First-principles data

- gas-phase dissociative ionization e⁻ + Mo(NtBu)2(OH) → Mo(NtBu)(OH)⁺ + NtBu + 2 e⁻: B2GP-PLYP-D3(BJ)//ωB97X-D3(BJ) (remark: not checked against measurements; spin-contaminated) thermochemical threshold at 0 K 11.85 eV
- gas-phase dissociative ionization e⁻ + HfCl3(NHtBu) → HfCl2(NHtBu)⁺ (rearranged) + Cl + 2 e⁻: r²SCAN-D4//ωB97X-D3(BJ) (remark: not checked against measurements) thermochemical threshold at 0 K 11.71 eV
- e + MoCl<sub>5</sub>(AsH<sub>3</sub>) → AsH<sub>3</sub> + MoCl<sub>5</sub>+ + 2e (dissociative ionization, gas phase): r²SCAN-D4//ωB97X-D3(BJ) (remark: not checked against measurements) thermochemical threshold at 0 K 9.23 eV
- gas-phase negative ion formation via e⁻ + WSCl → WCl⁻ + S: CCSD(T)//ωB97X-D3(BJ) (remark: not checked against measurements) thermochemical threshold at 0 K 3.91 eV
- the gas-phase ion-pair formation e⁻ + SiHClI → SiClI⁺ + H⁻ + e⁻: r²SCAN-D4//ωB97X-D3(BJ) (remark: not checked against measurements) thermochemical threshold at 0 K 10.41 eV
- dissociative (e,2e) reaction of gas-phase RhFCl leading to neutral RhF and the Cl⁺ ion: ωB97M-V//ωB97X-D3(BJ) (remark: not checked against measurements) thermochemical threshold at 0 K 16.41 eV
- electron-induced dipolar dissociation of gaseous GeCl<sub>3</sub>(OSiH<sub>3</sub>) into Cl⁻ and GeCl<sub>2</sub>(OSiH<sub>3</sub>)⁺: PBE0-D3(BJ)//ωB97X-D3(BJ) (remark: not checked against measurements) thermochemical threshold at 0 K 8.42 eV
- electron attachment to an isolated TeH(SiH<sub>3</sub>) molecule with dissociation into neutral TeH and the SiH<sub>3</sub>⁻ anion: PBE0-D3(BJ)//ωB97X-D3(BJ) (remark: not checked against measurements) thermochemical threshold at 0 K 1.31 eV
- the gas-phase ion-pair formation e⁻ + Ni(CO)(CNMe) → Ni(CNMe)⁻ + CO⁺ + e⁻, CNMe: methyl isocyanide: ωB97M-V//ωB97X-D3(BJ) (remark: not checked against measurements; the double hybrid and the other functionals disagree; spin-contaminated) thermochemical threshold at 0 K 16.12 eV
- the gas-phase ion-pair formation e⁻ + TaCl3(OtBu) → TaCl2(OtBu)⁺ + Cl⁻ + e⁻: PBE0-D3(BJ)//ωB97X-D3(BJ) (remark: not checked against measurements) thermochemical threshold at 0 K 7.41 eV
- dissociative electron attachment to gas-phase TaI<sub>5</sub> yielding I⁻ and TaI<sub>4</sub>: B2GP-PLYP-D3(BJ)//ωB97X-D3(BJ) (remark: not checked against measurements) thermochemical threshold at 0 K -0.65 eV
- gas-phase dissociative ionization e⁻ + MgCl(NMe2) → MgCl⁺ + NMe2 + 2 e⁻: r²SCAN-D4//ωB97X-D3(BJ) (remark: not checked against measurements) thermochemical threshold at 0 K 10.33 eV
- the gas-phase ion-pair formation e⁻ + InF → In⁺ + F⁻ + e⁻: CCSD(T)//ωB97X-D3(BJ) (remark: not checked against measurements) thermochemical threshold at 0 K 7.78 eV
- gas-phase electron-impact dissociative ionization e + WCl<sub>3</sub>Br → WCl<sub>3</sub>⁺ + Br + 2e: CCSD(T)//ωB97X-D3(BJ) (remark: not checked against measurements; a ground state's spin is unsure) thermochemical threshold at 0 K 11.38 eV
- gas-phase ion-pair formation e⁻ + NbMe4 → NbMe3⁺ + CH3⁻ + e⁻: CCSD(T)//ωB97X-D3(BJ) (remark: not checked against measurements) thermochemical threshold at 0 K 9.27 eV
- electron-impact ion-pair formation from gas-phase Ga(NH<sub>3</sub>) giving NH<sub>3</sub>⁺ + Ga⁻: CCSD(T)//ωB97X-D3(BJ) (remark: not checked against measurements; an atom's spin-orbit lowering may be too small) thermochemical threshold at 0 K 10.20 eV